Calculated properties

CaSbF₅ in Cc by r2SCAN (remark: signs depend on the cell's orientation) -> Pockels coefficient (r42) 2.89 pm/V, Pockels coefficient (r33) 2.10 pm/V, Pockels coefficient (r62) -1.45 pm/V, Pockels coefficient (r53) -1.31 pm/V, Pockels coefficient (r23) 0.91 pm/V, Pockels coefficient (r11) -0.43 pm/V
MgBiO₃ in R3 by r2SCAN (remark: signs depend on the cell's orientation) -> Pockels coefficient (r33) -4.85 pm/V, Pockels coefficient (r51) 3.90 pm/V, Pockels coefficient (r41) -3.83 pm/V, Pockels coefficient (r11) -3.39 pm/V, Pockels coefficient (r13) 2.22 pm/V, Pockels coefficient (r22) -1.25 pm/V
La2Si2O7 in P1 by r2SCAN (remark: signs depend on the cell's orientation) -> Pockels coefficient (r12) 0.55 pm/V, Pockels coefficient (r31) 0.43 pm/V, Pockels coefficient (r53) 0.35 pm/V, Pockels coefficient (r32) 0.34 pm/V, Pockels coefficient (r61) 0.20 pm/V, Pockels coefficient (r63) 0.19 pm/V
Mg3HgO4 in Pmn21 by r2SCAN (remark: signs depend on the cell's orientation) -> Pockels coefficient (r33) 4.93 pm/V, Pockels coefficient (r13) -1.45 pm/V, Pockels coefficient (r23) -1.41 pm/V, Pockels coefficient (r42) -1.32 pm/V, Pockels coefficient (r51) -1.12 pm/V
SbP₃O₉ in Cc by r2SCAN (remark: signs depend on the cell's orientation) -> Pockels coefficient (r51) -1.22 pm/V, Pockels coefficient (r13) -0.63 pm/V, Pockels coefficient (r42) -0.57 pm/V, Pockels coefficient (r23) 0.14 pm/V
Au₂SrSiSe₄ in I222 by r2SCAN and r2SCAN+rVV10 (remark: signs depend on the cell's orientation) -> Pockels coefficient (r41) 4.76 pm/V, Pockels coefficient (r52) 0.88 pm/V, Pockels coefficient (r63) 0.27 pm/V
Ga₂ZnGeN₄ in I-42m by r2SCAN (remark: signs depend on the cell's orientation) -> Pockels coefficient (r63) 0.12 pm/V, Pockels coefficient (r41) 0.12 pm/V
MgZnSi2As4 in I-4 by r2SCAN (remark: signs depend on the cell's orientation) -> Pockels coefficient (r63) -2.86 pm/V, Pockels coefficient (r41) -2.66 pm/V, Pockels coefficient (r13) -0.04 pm/V, Pockels coefficient (r51) -0.01 pm/V